TaN (P$\bar{6}$2m), Co solute, chemical-potential range limited by precipitation of the pure elements or by vacancies forming spontaneously, without other compounds as competing phases
functional: RPBE on r²SCAN geometries
remark: not checked against measurements; may not be converged with the cell's size; this route is in doubt
Q$_{int}$ (equilibrium, Ta-rich, from the most stable site): 4.18 eV
Q$_{int}$ (equilibrium, N-rich, from the most stable site): 6.14 eV

Ta$_4$N$_5$ (I4/m), Mn solute, chemical-potential range limited by precipitation of the pure elements or by vacancies forming spontaneously, without other compounds as competing phases
functional: RPBE on r²SCAN geometries
remark: not checked against measurements
Q$_{int}$ (equilibrium, Ta-rich, from the most stable site): 5.08 eV
Q$_{int}$ (equilibrium, N-rich, from the most stable site): 5.99 eV

TiSi$_2$ (Cmcm), Ir solute, chemical-potential range limited by precipitation of the pure elements or by vacancies forming spontaneously, without other compounds as competing phases
functional: PBEsol on r²SCAN geometries
remark: not checked against measurements
Q$_{int}$ (equilibrium, Ti-rich, from the most stable site): 5.50 eV
Q$_{int}$ (equilibrium, Si-rich, from the most stable site): 4.50 eV